| Formula | Symmetry | System | Method | Result |
|---|---|---|---|---|
| Sc2S3 | #70 | (001)-oriented surface, ScS2 termination above Sc2S2, from the bulk band edges | HSE06 | ionization potential 5.9 eV |
| Zr4GaSi | I422 | (100) surface, ending in 2 Zr over GaSi | r2SCAN | tensile surface stress averaged over directions 0.2 N/m |
| Rb3CrF7 | #127 | (100)-oriented surface, Rb termination above F, from the bulk band edges | HSE06 | ionization potential 7.5 eV |
| MnS2 | #12 | - | r2SCAN+rVV10 | exfoliation energy 19.1 meV/Å²; exfoliation energy 61 meV/atom; exfoliation energy from a better stacking 19.5 meV/Å²; layer ionisation energy 5.95 eV; layer electron affinity 5.33 eV |